With Boltzmann equation in the hybrid HSE06, we obtain for PtSiS (space group #198) (temperature: 300) an average lattice thermal conductivity at 300 K (HSE06) of 47.2 W/m·K, a lattice thermal conductivity along the least conductive direction at 300 K (BTE, HSE06) of 47.19 W/m·K, a κph anisotropy ratio (max/min, 300 K, HSE06-BTE) of 1.00, a HSE06-BTE average phonon linewidth normalized by frequency at 300 K of 0.20 % and a relative weight of the Wigner coherence term in κ_lat at 300 K (BTE with the HSE06 hybrid functional) of 0.13 %.

With Boltzmann equation in the hybrid HSE06, we obtain for MgRh2S4 (space group #227) (temperature: 300) an average lattice thermal conductivity at 300 K (HSE06) of 31.1 W/m·K, a lattice thermal conductivity along the least conductive direction at 300 K (BTE, HSE06) of 31.12 W/m·K, a κph anisotropy ratio (max/min, 300 K, HSE06-BTE) of 1.00, a HSE06-BTE average phonon linewidth normalized by frequency at 300 K of 0.34 % and a relative weight of the Wigner coherence term in κ_lat at 300 K (BTE with the HSE06 hybrid functional) of 0.92 %.

Calculations on Fr2Si4O9 (space group P-1) (temperature: 300) with Boltzmann equation in the hybrid HSE06 yield an average lattice thermal conductivity at 300 K (HSE06) of 1.29 W/m·K, a lattice thermal conductivity along the least conductive direction at 300 K (BTE, HSE06) of 0.49 W/m·K, a κph anisotropy ratio (max/min, 300 K, HSE06-BTE) of 4.30, a HSE06-BTE average phonon linewidth normalized by frequency at 300 K of 6.74 % and a relative weight of the Wigner coherence term in κ_lat at 300 K (BTE with the HSE06 hybrid functional) of 33.76 %.

With Boltzmann equation in the hybrid HSE06, we obtain for NiPd4O5 (space group #84) (temperature: 300) (remark: without scattering by spins, k-mesh untested) an average lattice thermal conductivity at 300 K (HSE06) of 57.3 W/m·K, a lattice thermal conductivity along the least conductive direction at 300 K (BTE, HSE06) of 55.11 W/m·K and a κph anisotropy ratio (max/min, 300 K, HSE06-BTE) of 1.12.